DFT results

| Compound | Symmetry | Case | Functional | Remark | Substitution energy E_sub [eV] |
|---|---|---|---|---|---|
| Si2GeSn | No. 156 | Bi substituting for Sn (next to 3 Ge and 1 Si), 1/12 substitution | WC | doubtful: it includes the strain energy of another functional's geometry | 0.8 |